Computed values

r2SCAN with semicore states run on a-InGaO (In:Ga = 1:1), In atom (bonded to 5 O at 2.06 to 2.19 Å), quenched, defect-free, sample ID 5 (remark: such values missed their lab check, which had only other elements; a learned potential made the glass; the sign means little, as η is near 1) finished: ¹¹⁵In quadrupole coupling C_Q (eQV_zz/h) = 115 MHz
HSE06 on r2SCAN geometries run on amorphous oxide with a metal composition of In:Ga:Zn = 3:2:1, In atom (bonded to 5 O; 3.66 Å from the defect) at interstitial H (charge -1; as a hydroxyl; nearest metals Ga at 2.6 Å, In at 2.7 Å, In at 2.8 Å, In at 3.0 Å and In at 3.4 Å) (remark: such values missed their lab check, which had only other elements; a learned potential made the glass; it may ionize in a larger cell; metals trap two of the electrons, and in HSE06 such forms are almost never as stable as charge +1) finished: ¹¹⁵In quadrupole coupling C_Q (eQV_zz/h) = -313 MHz
HSE06 on r2SCAN geometries run on amorphous In-Zn oxide (In:Zn = 1:2), In atom (bonded to 5 O and 1 H; to 6 O without the defect; 2.28 Å from the defect) at interstitial H (charge -1; as H on metal; nearest metals Zn at 1.8 Å, In at 1.9 Å, In at 2.3 Å, Zn at 2.8 Å and Zn at 3.2 Å) (remark: such values missed their lab check, which had only other elements; a learned potential made the glass; usually not the lowest form at this charge; includes a lasting rearrangement of the glass) finished: ¹¹⁵In quadrupole coupling C_Q (eQV_zz/h) = 329 MHz
LAK on r2SCAN geometries run on a-InGaO (In:Ga = 1:2), In atom (bonded to 4 O and 1 H; to 5 O without the defect; 2.12 Å from the defect) at an O vacancy holding one H (charge +1; as H on metal; the missing O was bonded to 2 In and 2 Ga; nearest metals Ga at 1.9 Å, In at 2.1 Å, In at 2.3 Å, Ga at 2.5 Å and Ga at 3.7 Å) (remark: such values missed their lab check, which had only other elements; a learned potential made the glass; the structure isn't a minimum in HSE06) finished: ¹¹⁵In quadrupole coupling C_Q (eQV_zz/h) = 277 MHz
DFT-r2SCAN run on a-InGaO (In:Ga = 2:1), In atom (bonded to 5 O; 2.95 Å from the defect) at an O vacancy (charge 0; the missing O was bonded to 1 In and 2 Ga; nearest metals Ga at 1.7 Å, Ga at 2.0 Å, In at 2.4 Å, In at 2.9 Å and Ga at 3.7 Å) (remark: such values missed their lab check, which had only other elements; a learned potential made the glass; it may ionize in a larger cell; the sign means little, as η is near 1) finished: ¹¹⁵In quadrupole coupling C_Q (eQV_zz/h) = 241 MHz, η (EFG) = 0.96
r2SCAN with semicore states run on amorphous oxide with a metal composition of In:Ga:Zn = 10:1:1, In atom (bonded to 6 O at 2.07 to 2.38 Å), quenched, defect-free, sample ID 5 (remark: such values missed their lab check, which had only other elements; a learned potential made the glass) finished: ¹¹⁵In quadrupole coupling C_Q (eQV_zz/h) = 146 MHz
LAK on r2SCAN geometries run on a-InGaO (In:Ga = 3:1), In atom (bonded to 6 O at 2.08 to 2.25 Å), quenched, defect-free, sample ID 7 (remark: such values missed their lab check, which had only other elements; a learned potential made the glass) finished: ¹¹⁵In quadrupole coupling C_Q (eQV_zz/h) = 141 MHz
HSE06 on r2SCAN geometries run on a-InZnO (In:Zn = 5:1), In atom (neighbours O at 2.14, 2.15, 2.16 and 2.26 Å; H at 1.79 Å; nearest metal Zn at 3.04 Å; 1.79 Å from the defect) at an O vacancy holding one H (charge +1; as H on metal; the missing O was bonded to 4 In; nearest metals In at 2.0 Å, In at 2.4 Å, In at 2.4 Å, In at 2.9 Å and In at 3.4 Å) (remark: such values missed their lab check, which had only other elements; a learned potential made the glass) finished: ¹¹⁵In quadrupole coupling C_Q (eQV_zz/h) = -334 MHz, η (EFG) = 0.66
LAK on r2SCAN geometries run on amorphous oxide with a metal composition of In:Ga:Zn = 3:1:1, In atom (bonded to 6 O; 3.57 Å from the defect) at an O vacancy holding one H (charge +1; as H on metal; the missing O was bonded to 1 In and 2 Ga; nearest metals Ga at 1.9 Å, Ga at 2.2 Å, In at 2.8 Å, In at 3.4 Å and In at 3.5 Å) (remark: such values missed their lab check, which had only other elements; a learned potential made the glass) finished: ¹¹⁵In quadrupole coupling C_Q (eQV_zz/h) = 180 MHz
HSE06 on r2SCAN geometries run on amorphous oxide with a metal composition of In:Ga:Zn = 2:1:3, In atom (bonded to 5 O; to 6 O without the defect; 3.80 Å from the defect) at interstitial H (charge -1; as a hydroxyl; nearest metals In at 2.3 Å, In at 2.5 Å, Zn at 2.5 Å, Zn at 2.6 Å and Zn at 2.7 Å) (remark: such values missed their lab check, which had only other elements; a learned potential made the glass; metals trap two of the electrons, and in HSE06 such forms are almost never as stable as charge +1) finished: ¹¹⁵In quadrupole coupling C_Q (eQV_zz/h) = 145 MHz
LAK on r2SCAN geometries run on a-InZnO (In:Zn = 2:1), In atom (with a share of the trapped electrons; neighbours O at 2.15, 2.25, 2.31 and 2.31 Å; nearest metal In at 2.77 Å; 2.65 Å from the defect) at interstitial H (charge -1; as a hydroxyl; nearest metals In at 2.5 Å, Zn at 2.5 Å, In at 2.6 Å, In at 2.7 Å and In at 3.0 Å) (remark: such values missed their lab check, which had only other elements; a learned potential made the glass; it may ionize in a larger cell; metals trap two of the electrons, and in HSE06 such forms are almost never as stable as charge +1; the sign means little, as η is near 1) finished: ¹¹⁵In quadrupole coupling C_Q (eQV_zz/h) = -222 MHz, η (EFG) = 0.99